Relaxed structures from a DFT study of interstitial Li at the C core of the basal 30° Shockley partial in SiC (P63mc)

They can include metastable forms and reference structures, such as a clean host or a free molecule. Learned potentials proposed many of the starting structures, and made any amorphous part.

The defect in the dipole's cell (C448LiSi448, charge +1), relaxed in r2SCAN:
897
Lattice="19.1785 -20.1684 -0.681 18.2296 20.1684 0.7312 0 0 12.3107" pbc="T T T"
Si 20.821 -2.201 0.134
C 15.408 -0.338 0.051
C 17.267 -17.958 0.194
Si 20.829 -17.333 0.197
C 20.898 -5.354 0.243
Si 19.108 -4.731 0.229
C 19.055 -2.836 0.159
C 24.432 -2.801 0.185
Si 15.498 -2.228 0.177
Si 26.209 -2.137 0.197
Si 11.792 0.252 0.217
C 15.55 -15.436 0.287
C 20.885 -15.443 0.251
Si 19.109 -14.81 0.261
C 19.139 -12.915 0.292
C 24.497 -12.923 0.317
Si 15.583 -12.291 0.324
Si 20.922 -12.29 0.293
C 15.592 -10.406 0.322
C 20.931 -10.399 0.304
Si 17.369 -9.775 0.302
Si 22.712 -9.762 0.326
C 17.362 -7.882 0.283
C 22.706 -7.861 0.319
Si 15.584 -7.266 0.297
Si 20.919 -7.245 0.285
C 15.565 -5.38 0.266
Si 13.786 -4.766 0.303
Si 24.473 -4.696 0.279
C 13.747 -2.873 0.25
C 13.804 -12.905 0.364
C 10.256 -10.392 0.427
C 26.286 -10.402 0.388
Si 12.036 -9.779 0.373
C 12.032 -7.895 0.353
Si 10.252 -7.291 0.406
Si 26.284 -7.209 0.395
C 10.248 -5.417 0.411
C 26.28 -5.299 0.36
Si 28.068 -9.764 0.456
C 28.066 -7.854 0.48
Si 8.475 -4.794 0.504
Si 29.895 -4.698 0.545
Si 10.229 -2.32 0.516
C 31.672 -5.351 0.598
C 8.474 -2.917 0.565
C 29.939 -2.802 0.605
Si 4.996 -2.224 0.642
C 3.219 -2.845 0.66
Si 31.753 -2.192 0.691
C 5.08 -0.328 0.715
C 31.879 -0.298 0.838
Si 3.323 0.311 0.758
Si 8.592 0.262 0.764
Si 35.417 0.32 0.841
Si 30.142 0.344 0.911
C 3.422 2.201 0.875
C 8.808 2.139 1.022
C 30.201 2.241 1.026
Si 7.029 2.806 0.954
Si 33.737 2.844 0.963
C 7.079 4.696 1.004
Si 5.293 5.346 0.97
Si 7.107 7.864 1.045
C 10.218 -0.507 1.078
Si 28.479 2.971 1.142
Si 10.7 5.303 1.13
Si 32.015 5.373 1.07
C 10.689 7.214 1.129
C 28.489 4.827 1.163
Si 26.709 5.419 1.241
C 26.707 7.297 1.232
Si 12.473 7.855 1.211
Si 28.487 7.902 1.173
C 12.464 9.753 1.22
Si 24.926 10.398 1.226
C 24.928 12.281 1.22
C 24.998 2.252 1.316
C 12.502 4.687 1.258
C 23.182 4.752 1.323
Si 16.078 5.348 1.331
Si 21.405 5.372 1.344
C 16.051 7.243 1.287
C 21.383 7.264 1.31
Si 17.828 7.875 1.307
Si 23.154 7.896 1.285
C 17.817 9.764 1.294
C 23.149 9.776 1.266
Si 14.249 10.39 1.264
Si 19.596 10.398 1.293
C 14.252 12.29 1.284
C 19.602 12.291 1.3
Si 12.472 12.924 1.251
Si 17.826 12.914 1.31
Si 23.157 12.907 1.267
C 17.851 14.803 1.341
C 23.173 14.791 1.295
Si 16.079 15.437 1.34
Si 21.408 15.429 1.334
Si 25.075 0.352 1.437
C 14.358 2.188 1.418
C 19.704 2.214 1.429
Si 12.541 2.797 1.352
Si 17.918 2.834 1.428
Si 23.224 2.864 1.372
C 17.864 4.723 1.361
C 16.13 17.333 1.402
Si 17.919 17.962 1.419
C 23.344 -0.298 1.526
Si 19.804 0.318 1.535
C 17.999 19.858 1.5
C 18.048 -0.323 1.573
Si 14.544 0.294 1.58
C 19.931 -17.961 1.723
Si 18.164 -17.33 1.741
C 16.389 -2.847 1.728
C 21.732 -2.824 1.694
Si 18.15 -2.213 1.683
Si 23.503 -2.182 1.689
C 12.852 -0.372 1.662
C 18.214 -15.441 1.795
Si 16.444 -14.807 1.825
Si 21.784 -14.811 1.801
C 21.815 -12.914 1.831
Si 18.25 -12.291 1.835
C 18.259 -10.403 1.84
Si 20.037 -9.769 1.839
C 14.706 -7.897 1.845
C 20.03 -7.873 1.825
Si 18.247 -7.256 1.816
C 18.225 -5.367 1.779
C 23.582 -5.335 1.82
Si 16.441 -4.744 1.79
Si 21.784 -4.719 1.775
C 27.207 -2.721 1.817
Si 12.878 -2.271 1.796
C 16.469 -12.913 1.855
Si 12.923 -12.277 1.914
Si 23.602 -12.292 1.854
C 12.927 -10.399 1.905
C 23.608 -10.396 1.872
Si 14.707 -9.781 1.866
Si 25.391 -9.758 1.917
C 25.387 -7.848 1.922
Si 12.93 -7.293 1.88
Si 23.597 -7.23 1.863
C 12.928 -5.425 1.862
Si 11.155 -4.843 1.936
Si 27.191 -4.654 1.905
C 11.169 -3.011 1.937
Si 9.365 -9.774 1.974
C 9.364 -7.892 1.96
Si 7.587 -7.281 2.022
Si 28.965 -7.222 2.036
C 7.589 -5.406 2.045
C 28.975 -5.318 2.053
Si 5.826 -4.759 2.104
Si 7.599 -2.255 2.118
Si 29.052 -2.159 2.145
Si 32.58 -4.722 2.161
C 5.842 -2.871 2.165
C 32.631 -2.826 2.229
Si 2.35 -2.211 2.216
C 7.612 -0.359 2.216
Si 34.429 -2.202 2.268
C 2.435 -0.315 2.293
Si 0.671 0.316 2.317
Si 5.923 0.302 2.291
Si 27.636 0.549 2.348
C 34.518 -0.307 2.367
Si 32.76 0.328 2.403
Si 4.325 2.832 2.436
C 29.274 -0.294 2.456
C 6.096 2.187 2.453
C 32.843 2.218 2.497
C 4.385 4.72 2.492
Si 9.798 2.742 2.614
Si 31.091 2.86 2.567
C 9.796 4.652 2.633
C 31.124 4.749 2.615
Si 7.999 5.314 2.564
C 8.007 7.223 2.59
C 27.619 2.368 2.706
Si 29.369 5.417 2.695
C 29.376 7.294 2.703
Si 9.79 7.853 2.658
C 9.786 9.756 2.684
Si 11.569 10.394 2.749
C 10.245 -0.519 2.824
Si 25.852 2.917 2.825
C 25.827 4.79 2.798
Si 13.395 5.324 2.808
Si 24.054 5.396 2.845
C 13.373 7.226 2.767
C 24.043 7.282 2.821
Si 15.154 7.865 2.814
Si 20.494 7.884 2.847
Si 25.817 7.903 2.777
C 15.142 9.757 2.809
C 20.485 9.769 2.83
C 25.815 9.779 2.758
Si 16.925 10.393 2.831
Si 22.262 10.401 2.809
C 11.569 12.3 2.774
C 16.93 12.289 2.844
C 22.267 12.291 2.81
Si 15.152 12.915 2.832
Si 20.494 12.913 2.839
C 11.638 2.148 2.883
C 22.356 2.229 2.93
C 15.189 4.71 2.874
C 20.527 4.735 2.894
Si 18.747 5.36 2.891
C 18.72 7.254 2.852
C 15.177 14.806 2.864
C 20.517 14.801 2.87
Si 18.748 15.435 2.888
C 18.797 17.329 2.946
C 26.054 -0.247 2.991
Si 22.449 0.334 3.045
C 17.036 2.203 2.981
Si 15.24 2.821 2.953
Si 20.579 2.847 2.952
C 20.702 -0.313 3.09
Si 11.873 0.258 3.104
Si 17.157 0.308 3.104
C 19.052 -2.837 3.235
Si 20.818 -2.201 3.211
C 15.408 -0.337 3.154
C 17.268 -17.958 3.27
Si 20.829 -17.333 3.276
C 20.884 -15.443 3.329
Si 19.109 -14.81 3.339
C 15.567 -5.382 3.346
C 20.897 -5.355 3.321
Si 19.107 -4.732 3.306
C 13.752 -2.878 3.339
C 24.448 -2.788 3.262
Si 15.501 -2.228 3.264
Si 26.237 -2.118 3.281
C 15.551 -15.435 3.363
C 13.805 -12.905 3.442
C 19.139 -12.915 3.37
C 24.499 -12.926 3.395
Si 15.584 -12.291 3.403
Si 20.922 -12.29 3.371
C 15.592 -10.406 3.402
C 20.931 -10.399 3.382
Si 17.369 -9.775 3.38
Si 22.712 -9.762 3.403
C 12.033 -7.895 3.432
C 17.363 -7.882 3.362
C 22.705 -7.863 3.397
Si 15.585 -7.268 3.375
Si 20.918 -7.245 3.362
C 26.282 -5.299 3.436
Si 13.788 -4.77 3.381
Si 24.479 -4.69 3.356
Si 10.25 -2.326 3.408
C 10.255 -10.391 3.504
C 26.286 -10.403 3.465
Si 12.036 -9.778 3.452
Si 28.069 -9.765 3.531
Si 10.252 -7.292 3.492
Si 26.284 -7.21 3.471
C 10.249 -5.417 3.495
C 28.066 -7.855 3.557
Si 8.478 -4.791 3.57
Si 29.893 -4.699 3.628
C 8.487 -2.909 3.609
C 31.672 -5.351 3.677
C 3.216 -2.846 3.744
C 29.935 -2.804 3.695
Si 4.992 -2.225 3.726
Si 8.663 0.243 3.664
Si 31.747 -2.188 3.776
C 5.066 -0.329 3.824
C 31.859 -0.294 3.935
Si 3.316 0.311 3.855
Si 35.42 0.32 3.915
Si 30.101 0.352 4.007
C 3.422 2.201 3.955
Si 7.038 2.79 4.018
Si 33.737 2.845 4.039
Si 5.297 5.341 4.045
C 8.84 2.113 4.07
C 30.204 2.239 4.11
C 7.087 4.685 4.079
Si 32.017 5.373 4.147
Si 7.108 7.864 4.121
Si 28.474 2.927 4.23
C 28.485 4.802 4.245
Si 10.699 5.302 4.203
C 10.689 7.212 4.207
Si 28.486 7.904 4.25
C 12.495 4.676 4.344
Si 26.711 5.414 4.319
C 26.708 7.294 4.309
Si 12.472 7.856 4.287
C 12.464 9.753 4.297
C 23.148 9.775 4.343
Si 14.248 10.39 4.342
Si 24.925 10.397 4.304
C 24.927 12.279 4.299
Si 12.472 12.923 4.328
Si 23.156 12.905 4.346
C 24.997 2.261 4.39
Si 12.528 2.779 4.432
Si 23.224 2.865 4.447
C 17.865 4.724 4.438
C 23.181 4.753 4.4
Si 16.08 5.349 4.408
Si 21.405 5.372 4.42
C 16.052 7.244 4.364
C 21.383 7.264 4.388
Si 17.829 7.875 4.384
Si 23.153 7.895 4.362
C 17.817 9.764 4.372
Si 19.596 10.398 4.371
C 14.252 12.29 4.362
C 19.602 12.291 4.378
Si 17.826 12.914 4.387
C 17.852 14.803 4.418
C 23.172 14.79 4.377
Si 16.08 15.437 4.417
Si 21.407 15.428 4.414
Si 25.113 0.369 4.498
C 14.341 2.181 4.503
C 19.707 2.214 4.507
Si 17.922 2.836 4.505
C 16.131 17.332 4.478
Si 17.92 17.962 4.495
C 23.362 -0.289 4.587
Si 19.81 0.319 4.613
C 18.002 19.858 4.573
C 12.704 -0.386 4.722
C 18.062 -0.324 4.652
Si 14.484 0.291 4.663
C 19.928 -17.961 4.8
Si 18.162 -17.33 4.819
C 16.397 -2.851 4.806
C 21.734 -2.821 4.77
Si 18.155 -2.214 4.762
Si 23.506 -2.174 4.762
C 18.213 -15.441 4.873
Si 16.443 -14.807 4.903
Si 21.787 -14.814 4.877
C 16.469 -12.915 4.933
C 21.817 -12.916 4.908
Si 18.25 -12.292 4.913
Si 23.602 -12.292 4.931
C 18.259 -10.404 4.918
C 23.609 -10.396 4.949
Si 14.702 -9.775 4.944
Si 20.037 -9.769 4.917
C 14.695 -7.884 4.923
C 20.031 -7.873 4.903
Si 18.249 -7.256 4.894
Si 23.597 -7.229 4.938
C 12.897 -5.385 4.94
C 18.227 -5.367 4.857
C 23.582 -5.335 4.894
Si 16.445 -4.746 4.868
Si 21.785 -4.717 4.852
C 27.198 -2.732 4.898
Si 12.845 -2.27 4.865
Si 12.923 -12.277 4.991
C 12.927 -10.399 4.983
Si 25.391 -9.756 4.993
C 9.361 -7.9 5.038
C 25.387 -7.846 4.999
Si 12.915 -7.274 4.958
Si 11.116 -4.771 5.015
Si 27.188 -4.657 4.983
C 11.075 -2.84 5.019
Si 9.363 -9.778 5.052
Si 7.588 -7.281 5.098
Si 28.964 -7.224 5.114
C 7.596 -5.403 5.12
C 28.973 -5.322 5.131
Si 5.834 -4.756 5.181
Si 32.582 -4.724 5.238
C 5.871 -2.86 5.239
Si 7.656 -2.273 5.187
Si 29.022 -2.148 5.224
C 32.636 -2.829 5.305
Si 2.343 -2.211 5.294
Si 34.433 -2.202 5.344
C 7.808 -0.376 5.259
C 2.416 -0.315 5.373
C 34.528 -0.307 5.442
Si 0.661 0.317 5.396
Si 6.006 0.285 5.351
C 29.161 -0.263 5.517
Si 32.773 0.33 5.472
C 6.123 2.173 5.528
Si 4.335 2.821 5.511
C 32.848 2.22 5.574
Si 31.095 2.862 5.641
C 4.392 4.713 5.569
Si 7.993 5.316 5.641
Si 9.757 2.747 5.671
C 9.791 4.648 5.711
C 31.126 4.751 5.692
C 8.006 7.223 5.668
Si 9.79 7.855 5.734
C 27.59 2.372 5.779
Si 29.37 5.42 5.764
C 13.374 7.23 5.842
C 29.376 7.296 5.778
C 9.786 9.756 5.761
C 25.814 9.776 5.835
Si 11.569 10.394 5.826
Si 25.837 2.928 5.9
C 15.19 4.71 5.948
C 25.821 4.797 5.878
Si 13.399 5.333 5.879
Si 24.051 5.399 5.923
C 18.72 7.254 5.93
C 24.041 7.283 5.899
Si 15.155 7.867 5.891
Si 20.494 7.883 5.925
Si 25.816 7.902 5.854
C 15.143 9.758 5.887
C 20.485 9.769 5.908
Si 16.926 10.394 5.908
Si 22.261 10.4 5.887
C 11.569 12.3 5.852
C 16.931 12.29 5.921
C 22.266 12.289 5.888
Si 15.152 12.915 5.91
Si 20.494 12.913 5.917
C 15.178 14.806 5.941
C 20.515 14.8 5.948
C 25.947 -0.286 6.047
C 11.614 2.099 5.985
C 22.36 2.229 6.008
Si 15.247 2.823 6.027
Si 20.58 2.846 6.031
C 20.528 4.735 5.972
Si 18.747 5.36 5.969
Si 18.746 15.434 5.966
C 18.792 17.329 6.024
Si 22.459 0.335 6.116
Si 27.589 0.553 6.142
C 17.039 2.203 6.054
C 15.411 -0.339 6.205
C 20.708 -0.312 6.168
Si 17.159 0.308 6.166
C 17.267 -17.958 6.349
C 19.053 -2.835 6.315
C 24.432 -2.801 6.34
Si 15.5 -2.23 6.332
Si 20.82 -2.2 6.29
Si 11.89 0.163 6.292
Si 20.83 -17.333 6.351
C 15.55 -15.436 6.442
C 20.885 -15.443 6.406
Si 19.11 -14.81 6.416
C 19.14 -12.915 6.447
Si 20.923 -12.29 6.448
C 17.363 -7.882 6.438
Si 20.918 -7.245 6.44
C 15.566 -5.38 6.422
C 20.897 -5.354 6.398
Si 19.107 -4.731 6.385
Si 24.473 -4.696 6.434
C 13.749 -2.875 6.403
Si 26.209 -2.137 6.353
C 13.804 -12.905 6.52
C 24.497 -12.923 6.472
Si 15.583 -12.291 6.479
Si 26.283 -12.299 6.517
C 15.592 -10.406 6.477
C 20.931 -10.399 6.459
C 26.286 -10.4 6.542
Si 12.036 -9.778 6.529
Si 17.369 -9.775 6.457
Si 22.712 -9.762 6.481
C 12.033 -7.895 6.509
C 22.706 -7.861 6.474
Si 15.584 -7.267 6.452
Si 26.284 -7.209 6.549
C 26.28 -5.299 6.515
Si 13.788 -4.77 6.458
C 10.256 -10.392 6.582
Si 28.069 -9.764 6.609
C 28.066 -7.855 6.635
Si 10.252 -7.292 6.561
C 10.248 -5.417 6.566
Si 8.473 -4.799 6.659
Si 29.894 -4.698 6.7
C 8.471 -2.921 6.718
Si 10.229 -2.345 6.659
C 31.672 -5.351 6.754
C 3.217 -2.846 6.815
C 29.939 -2.802 6.76
Si 4.994 -2.226 6.796
Si 31.753 -2.192 6.846
C 5.078 -0.329 6.871
Si 8.543 0.221 6.896
Si 3.321 0.31 6.914
C 31.879 -0.298 6.993
Si 35.418 0.32 6.996
C 3.425 2.201 7.029
Si 30.142 0.344 7.066
Si 7.021 2.806 7.109
Si 33.737 2.844 7.118
Si 5.292 5.346 7.124
C 10.214 -0.531 7.192
C 8.809 2.144 7.174
C 30.201 2.242 7.181
C 7.081 4.696 7.16
Si 32.015 5.373 7.225
Si 28.479 2.971 7.298
C 28.489 4.827 7.319
Si 10.7 5.31 7.279
C 10.689 7.215 7.283
Si 28.487 7.902 7.328
C 12.5 4.691 7.412
Si 26.709 5.419 7.396
C 16.051 7.244 7.442
C 26.707 7.297 7.387
Si 12.474 7.857 7.365
Si 23.154 7.895 7.44
C 12.464 9.754 7.375
C 17.817 9.764 7.449
C 23.149 9.776 7.421
Si 14.249 10.391 7.419
Si 19.596 10.398 7.449
Si 24.926 10.397 7.382
C 14.252 12.29 7.439
C 24.928 12.281 7.376
Si 12.472 12.924 7.405
Si 23.157 12.906 7.422
Li 10.544 1.332 7.546
C 24.998 2.252 7.471
Si 12.57 2.814 7.508
Si 23.224 2.864 7.528
C 17.864 4.723 7.516
C 23.182 4.752 7.478
Si 16.078 5.349 7.486
Si 21.405 5.372 7.499
C 21.383 7.264 7.466
Si 17.828 7.875 7.462
C 19.602 12.291 7.456
Si 17.826 12.914 7.465
C 17.851 14.803 7.496
C 23.172 14.79 7.45
Si 16.079 15.437 7.496
Si 21.407 15.428 7.49
Si 25.075 0.352 7.593
C 14.364 2.187 7.577
C 19.704 2.214 7.585
Si 17.919 2.835 7.584
C 16.131 17.333 7.557
Si 17.919 17.962 7.575
C 18.045 -0.322 7.731
C 23.344 -0.298 7.682
Si 14.554 0.291 7.739
Si 19.804 0.319 7.691
C 18 19.858 7.655
C 21.732 -2.824 7.85
Si 18.148 -2.212 7.84
Si 23.503 -2.182 7.845
C 12.859 -0.38 7.821
C 19.931 -17.961 7.877
Si 18.164 -17.33 7.896
C 18.224 -5.366 7.935
Si 16.44 -4.743 7.947
Si 21.784 -4.719 7.931
C 16.386 -2.846 7.886
C 18.214 -15.441 7.95
Si 16.444 -14.807 7.98
Si 21.783 -14.81 7.956
C 16.469 -12.913 8.01
C 21.815 -12.914 7.986
Si 18.25 -12.291 7.991
Si 23.601 -12.291 8.01
C 18.259 -10.403 7.996
C 23.608 -10.396 8.027
Si 14.707 -9.781 8.022
Si 20.037 -9.769 7.995
C 14.706 -7.896 8.001
C 20.03 -7.873 7.98
Si 12.931 -7.292 8.037
Si 18.247 -7.255 7.972
Si 23.597 -7.229 8.018
C 12.928 -5.421 8.019
C 23.582 -5.335 7.975
C 27.207 -2.721 7.972
Si 12.882 -2.283 7.955
Si 12.923 -12.277 8.069
C 12.928 -10.398 8.061
Si 9.365 -9.773 8.13
Si 25.391 -9.756 8.072
C 9.364 -7.892 8.116
C 25.387 -7.847 8.077
Si 11.155 -4.845 8.093
Si 27.191 -4.654 8.06
C 11.168 -3.009 8.092
Si 7.587 -7.282 8.178
Si 28.965 -7.222 8.191
C 7.589 -5.406 8.201
C 28.975 -5.318 8.208
Si 5.825 -4.761 8.26
Si 32.58 -4.722 8.317
C 5.84 -2.872 8.32
Si 7.596 -2.264 8.276
Si 29.051 -2.159 8.301
C 32.631 -2.826 8.384
Si 2.351 -2.211 8.372
Si 34.429 -2.202 8.423
C 7.609 -0.364 8.374
C 2.436 -0.315 8.449
Si 5.918 0.3 8.449
C 34.518 -0.307 8.522
Si 0.671 0.316 8.472
Si 27.636 0.55 8.504
C 29.274 -0.294 8.611
Si 32.76 0.328 8.559
C 6.098 2.187 8.611
Si 4.324 2.833 8.592
C 4.385 4.721 8.647
C 32.843 2.218 8.652
Si 31.091 2.86 8.722
Si 7.979 5.338 8.724
C 8.001 7.236 8.745
C 9.786 4.711 8.803
C 31.124 4.749 8.77
Si 29.369 5.417 8.85
Si 9.79 7.858 8.814
C 9.786 9.758 8.838
C 27.619 2.368 8.861
Si 9.743 2.864 8.871
C 13.372 7.23 8.922
C 29.376 7.295 8.859
Si 25.817 7.903 8.932
C 25.815 9.779 8.913
Si 11.569 10.396 8.904
C 11.569 12.301 8.93
C 10.252 -0.505 8.967
C 11.623 2.166 9.036
Si 25.852 2.917 8.981
C 15.188 4.712 9.029
C 20.527 4.735 9.049
C 25.827 4.79 8.954
Si 13.396 5.332 8.966
Si 18.747 5.361 9.047
Si 24.054 5.396 9.001
C 18.72 7.254 9.007
C 24.043 7.282 8.977
Si 15.155 7.867 8.969
Si 20.494 7.884 9.002
C 15.143 9.758 8.964
C 20.485 9.77 8.986
Si 16.925 10.394 8.986
Si 22.262 10.401 8.965
C 16.931 12.29 8.999
C 22.267 12.291 8.966
Si 15.152 12.915 8.988
Si 20.494 12.913 8.995
C 15.177 14.807 9.019
C 20.517 14.801 9.026
Si 18.748 15.435 9.044
C 26.054 -0.247 9.146
C 17.038 2.204 9.137
C 22.357 2.229 9.085
Si 15.244 2.824 9.114
Si 20.579 2.847 9.108
C 18.797 17.33 9.102
C 20.701 -0.313 9.245
Si 22.448 0.334 9.2
C 15.4 -0.333 9.319
Si 11.899 0.24 9.303
Si 17.154 0.309 9.264
C 17.268 -17.958 9.425
Si 20.829 -17.333 9.431
C 19.052 -2.836 9.391
C 24.449 -2.787 9.417
Si 15.498 -2.225 9.424
Si 20.818 -2.201 9.367
Si 26.237 -2.118 9.437
C 15.551 -15.435 9.519
C 20.884 -15.443 9.485
Si 19.109 -14.81 9.495
C 19.139 -12.915 9.525
Si 20.922 -12.29 9.527
C 20.931 -10.399 9.537
Si 17.369 -9.775 9.535
C 17.362 -7.881 9.517
Si 15.584 -7.266 9.531
Si 20.918 -7.245 9.518
C 15.564 -5.379 9.503
C 20.897 -5.355 9.476
Si 13.785 -4.765 9.543
Si 19.107 -4.732 9.462
Si 24.479 -4.689 9.511
C 13.746 -2.868 9.506
C 13.805 -12.905 9.597
C 24.498 -12.924 9.551
Si 15.584 -12.29 9.558
Si 26.283 -12.298 9.6
C 15.592 -10.405 9.558
C 26.286 -10.399 9.621
Si 12.036 -9.778 9.608
Si 22.712 -9.762 9.559
C 12.033 -7.894 9.588
C 22.705 -7.862 9.552
Si 10.252 -7.29 9.649
Si 26.284 -7.209 9.626
C 26.282 -5.299 9.591
Si 10.249 -2.323 9.565
C 10.256 -10.39 9.659
Si 28.069 -9.764 9.688
C 28.066 -7.854 9.712
C 10.249 -5.414 9.651
Si 8.479 -4.789 9.727
C 31.672 -5.351 9.832
Si 29.893 -4.699 9.783
C 8.488 -2.904 9.766
Si 8.659 0.253 9.825
C 3.217 -2.846 9.9
C 29.935 -2.804 9.85
Si 4.993 -2.225 9.884
Si 31.747 -2.188 9.931
C 5.07 -0.329 9.983
Si 3.318 0.311 10.012
C 31.859 -0.294 10.09
Si 35.42 0.32 10.07
C 3.421 2.202 10.111
Si 30.101 0.351 10.162
Si 7.024 2.797 10.188
Si 33.737 2.845 10.194
C 7.082 4.691 10.237
Si 5.292 5.344 10.204
C 8.825 2.127 10.258
C 30.204 2.239 10.266
Si 32.017 5.373 10.302
Si 28.474 2.927 10.385
C 28.485 4.802 10.4
Si 10.702 5.326 10.382
C 10.69 7.226 10.367
Si 12.475 7.862 10.445
Si 28.486 7.905 10.405
C 24.997 2.261 10.545
C 12.494 4.686 10.497
Si 26.712 5.414 10.474
C 16.052 7.245 10.52
C 21.383 7.264 10.543
C 26.708 7.294 10.465
Si 17.829 7.876 10.539
Si 23.153 7.895 10.517
C 12.465 9.757 10.453
C 17.817 9.764 10.527
C 23.148 9.776 10.498
Si 14.25 10.392 10.497
Si 19.596 10.398 10.526
Si 24.925 10.397 10.46
C 14.253 12.291 10.517
C 19.602 12.291 10.533
C 24.927 12.28 10.455
Si 12.472 12.924 10.484
Si 17.826 12.914 10.542
Si 23.157 12.906 10.502
C 23.172 14.79 10.533
Si 12.527 2.792 10.598
Si 23.224 2.865 10.602
C 17.865 4.725 10.593
C 23.181 4.753 10.555
Si 16.08 5.351 10.564
Si 21.405 5.372 10.576
C 17.852 14.803 10.573
Si 16.08 15.437 10.573
Si 21.407 15.429 10.57
C 16.132 17.332 10.633
C 23.362 -0.289 10.742
Si 25.113 0.369 10.653
C 14.338 2.188 10.656
C 19.707 2.214 10.663
Si 17.922 2.837 10.662
Si 17.92 17.962 10.651
C 18.002 19.858 10.728
C 18.061 -0.324 10.808
Si 14.466 0.297 10.834
Si 19.809 0.319 10.769
C 21.734 -2.821 10.925
Si 18.155 -2.213 10.918
Si 23.507 -2.174 10.917
C 12.673 -0.358 10.931
C 19.927 -17.96 10.956
Si 18.162 -17.33 10.974
C 18.213 -15.441 11.028
Si 21.786 -14.814 11.034
Si 18.248 -7.256 11.049
C 18.227 -5.367 11.013
C 23.583 -5.335 11.05
Si 16.444 -4.744 11.024
Si 21.785 -4.717 11.007
C 16.396 -2.849 10.962
Si 12.834 -2.247 11.039
Si 16.443 -14.807 11.058
C 16.469 -12.914 11.088
C 21.816 -12.916 11.064
Si 12.923 -12.277 11.146
Si 18.249 -12.291 11.069
Si 23.601 -12.291 11.088
C 12.927 -10.399 11.138
C 18.259 -10.403 11.073
C 23.608 -10.395 11.105
Si 14.702 -9.775 11.099
Si 20.037 -9.769 11.073
C 14.694 -7.883 11.079
C 20.03 -7.873 11.058
Si 12.913 -7.272 11.115
Si 23.597 -7.229 11.094
C 12.895 -5.382 11.097
Si 27.188 -4.657 11.139
C 27.198 -2.732 11.053
Si 9.363 -9.777 11.207
Si 25.391 -9.756 11.151
C 9.361 -7.899 11.193
C 25.387 -7.846 11.155
Si 11.114 -4.763 11.174
C 11.069 -2.83 11.178
Si 7.588 -7.279 11.254
Si 28.964 -7.224 11.27
C 7.597 -5.4 11.276
C 28.973 -5.322 11.287
Si 5.836 -4.753 11.337
Si 7.662 -2.26 11.349
Si 32.582 -4.724 11.394
C 5.876 -2.856 11.396
Si 2.343 -2.211 11.45
Si 29.022 -2.148 11.38
C 7.826 -0.364 11.426
C 32.636 -2.829 11.46
Si 34.433 -2.202 11.5
C 2.416 -0.315 11.528
Si 6.017 0.288 11.512
C 34.528 -0.307 11.597
Si 0.661 0.318 11.551
Si 32.773 0.33 11.627
C 29.161 -0.263 11.672
C 6.114 2.175 11.689
C 32.848 2.22 11.729
Si 4.332 2.821 11.669
C 4.389 4.714 11.725
Si 31.095 2.862 11.796
C 31.126 4.751 11.847
Si 7.994 5.317 11.802
C 8.006 7.226 11.822
C 27.59 2.372 11.934
Si 9.778 2.737 11.881
C 9.789 4.652 11.87
Si 29.37 5.42 11.919
C 29.376 7.296 11.933
Si 9.789 7.859 11.895
C 9.785 9.759 11.918
C 25.821 4.797 12.033
Si 13.398 5.332 12.04
C 13.374 7.231 11.998
Si 15.155 7.867 12.047
Si 25.817 7.902 12.009
C 15.143 9.758 12.042
C 25.814 9.776 11.991
Si 11.569 10.396 11.983
Si 22.261 10.4 12.043
C 11.569 12.3 12.008
C 22.266 12.289 12.044
C 11.604 2.134 12.132
Si 25.837 2.928 12.055
C 15.19 4.712 12.103
C 20.528 4.735 12.127
Si 18.747 5.36 12.125
Si 24.051 5.399 12.078
C 18.72 7.254 12.085
C 24.041 7.283 12.054
Si 20.494 7.883 12.08
C 20.485 9.769 12.063
Si 16.926 10.394 12.064
C 16.931 12.29 12.077
Si 15.153 12.915 12.066
Si 20.494 12.913 12.073
C 15.178 14.806 12.097
C 20.515 14.8 12.103
Si 18.747 15.434 12.122
C 25.947 -0.285 12.202
C 17.037 2.204 12.209
C 22.36 2.229 12.164
Si 15.242 2.824 12.186
Si 20.58 2.846 12.186
C 18.792 17.329 12.18
C 20.709 -0.312 12.323
Si 17.156 0.308 12.321
Si 22.46 0.335 12.271
Si 27.589 0.553 12.297
